First-principles data

Task: estimate the transition-state theory on r2SCAN+rVV10 result for acetic acid adsorbed on amorphous Si3N4 with 4.3 NH2 and 4.3 NH per nm² (1.16 nm² cell, gas at 10 Pa) (remark: not checked against measurements; one patch of a glass that a learned potential made; the slab has a lower form).
Answer: log10 of the equilibrium fractional coverage by the intact molecule, ignoring reactions (250 °C) -4.6

Q: What does HSE06-D3(BJ) on r2SCAN+rVV10 geometries give for a MoS2 monolayer on a polar CuInP2Se6 monolayer (2×2 on 1×1 cells, the polar layer strained to fit, as the polar layer's dipole switches from away from MoS2 to toward it) (remark: not checked against measurements; probably too large, from the D3 term)?
A: The change in energy is -3.55 meV/Å².

Task: estimate the RPBE ΔSCF on r2SCAN+rVV10 geometries result for a Cl atom (bonded to P; one of 3 alike) of intact adsorbed PCl3 on bare NiAl(110) (coverage 1.08 per nm²) (remark: not checked against measurements; at best metastable, as a reacted form is lower).
Answer: core-level Cl 2p3/2 binding-energy shift (relative to Cl bonded to P in gaseous PCl3, after adding the adsorbate-free surface's work function) -2.62 eV

Q: What does r2SCAN + SOC give for LaNiSn2 in Cmcm (r2SCAN structure, axes a < c < b)?
A: The ballistic conductance per area (across the (001) plane) is 0.452 ×10¹⁵ S/m², the ballistic conductance per area (across the (100) plane) is 0.429 ×10¹⁵ S/m², the ballistic conductance per area (across the (010) plane) is 0.331 ×10¹⁵ S/m², the ballistic conductance per area (across the (110) plane) is 0.427 ×10¹⁵ S/m², the ballistic conductance per area (across the (101) plane) is 0.435 ×10¹⁵ S/m² and the ballistic conductance per area (across the (011) plane) is 0.450 ×10¹⁵ S/m².

Task: estimate the r2SCAN+rVV10 result for Mg-doped polar orthorhombic HfO2 (Pca2₁) with Mg on 3.12% of cation sites and charge-compensating vacancies on 1.56% of O sites ((001) film at -1% biaxial strain, one quasi-random Hf31MgO63 cell, uniform polarization reversal through the tetragonal structure).
Answer: mean travel of the anions relative to the cations 0.555 Å and effective charge of an anion over its travel -1.98 e

Task: estimate the B3LYP-D4/C-PCM with no outer waters result for [Ru(C2O4)(H2O)4] in aqueous solution (octahedral, singlet, ligand bound by 2 carboxyl O; ligand, in any protonation state: oxalate).
Answer: highest harmonic wavenumber 3809 cm-1

Q: What does ωB97M-V//ωB97X-D3(BJ) give for the gas-phase reaction HfCpCl3 + SiCl(OSiH3)3 → HfCl4 + Si(OSiH3)3(cyclo[CHCHCHCHCH]) (second reactant: a molecular model of a chloride; surface modeled: silica) (remark: not checked against measurements)?
A: The activation enthalpy at 298 K (from separated reactants, singlet path) is 190.6 kJ/mol.

Task: estimate the r2SCAN-D4//ωB97X-D3(BJ) result for the gas-phase dissociative ionization e⁻ + AlCl2(OtBu) → AlCl(OtBu) + Cl⁺ + 2 e⁻ (remark: not checked against measurements).
Answer: thermochemical threshold energy at 0 K 17.98 eV